First-principles data

At the r²SCAN level, tetragonal MnTa4W3 (P4/mmm, No. 123) shows an unscreened Drude plasma frequency ħω_p of 6.48 eV, a lowest bare plasma energy over all polarisations of 5.50 eV, a lowest plasmon excitation energy of 23.88 eV, a −ε1/ε2 at 633 nm of 0.06, a solar absorptance αs (opaque) of 37 % and a visible light transmission (VLT) through a 10 nm film of 23 %.
According to r²SCAN, Sr2Rh4GaGe3 (P-4m2) has an imaginary part of the interband dielectric function at 3 eV of 8.0 and an imaginary part of the interband dielectric function at 5 eV of 4.7.
According to r²SCAN, Nb6FeAl2 (P-62m) has a CIELAB lightness of 80, an a* coordinate in CIELAB color space of 0.00, a CIELAB b* (+ yellow, − blue) of 1 and a C* (CIELAB color) of 1.
According to r2SCAN+rVV10, Cs4BrClF2 (P2/m) has a formation energy of -2.51 eV/atom.